First-principles data

| compound | space group | case | theory | result |
|---|---|---|---|---|
| yttrium molybdenum oxide (YMoO3) | Pnma | start: r²SCAN | spin-polarised G₀W₀@r2SCAN (with r2SCAN+U's spin-orbit coupling added) | QP gap Eg (G0W0/r2SCAN, with spin-orbit interaction) 2.42 eV; splitting between majority- and minority-spin CBMs in r²SCAN-based G0W0 with spin-orbit interaction 0.00 eV; r2SCAN+G0W0+SOC separation between the conduction band edge and the lowest unoccupied d state 0.00 eV |
| Li2NiO2 | P-3m1 | start: r²SCAN | spin-polarised G₀W₀@r2SCAN (with r2SCAN+U's spin-orbit coupling added) | QP gap Eg (G0W0/r2SCAN, with spin-orbit interaction) 5.29 eV; splitting between majority- and minority-spin CBMs in r²SCAN-based G0W0 with spin-orbit interaction 0.00 eV |